With r2SCAN+rVV10, we obtain for CaSnS$_{2}$ (Cmcm) a fraction of tin s states at the valence band edge of 34 %.